We ran RPBE on the fcc Al Σ3(111)[11̄0] symmetric tilt GB (coherent twin) with Cu solute (with 1.21 solute atoms per square nanometre) (remark: the same calculation in r2SCAN missed its lab check; the solute's site lies off the boundary plane) and found that its segregation energy at the most stable site, relative to the most stable site in bulk Al (negative = bound) is 0.01 eV.

When Cu diffusion along the coincidence interface of Al(111) with N-terminated TiN(111) (matched at 13:12 surface cells, rotated by 16.1°, TiN strained by -1.7% and -1.7%) is calculated with RPBE (remark: the same calculation in r2SCAN missed its lab check; an idealized interface; the clean interface may be only metastable), the segregation energy referenced to the solute's lowest-energy site in bulk Al (negative values favor segregation) is -0.23 eV.